Calculated properties

ordered CsNa0.75Li0.25Se (I-42m); DFT-HSE06 (remark: doubtful: it includes the strain energy of another functional's geometry); energy of mixing from CsNaSe and CsLiSe in the P4/nmm structure 9.953 meV/atom